{"formula": "Co₅Cu₁₀Ni", "sg": "Amm2, no. 38", "xc": "GGA-PBEsol", "magnetization M [μB/atom]": 0.51}
{"formula": "Co₅Ga₆Mn", "sg": "Immm, no. 71", "xc": "r²SCAN+rVV10", "magnetization M [μB/atom]": 0.56}
{"formula": "UNi2In", "sg": "Fm-3m", "case": "(110) surface, 4.5 Å film", "xc": "GGA-PBEsol", "magnetization M [μB/atom]": 0.56}
{"formula": "Tl2CrF6", "sg": "P-3m1", "case": "(10-11) surface, 10.4 Å film", "xc": "GGA-PBEsol", "magnetization M [μB/atom]": 0.22}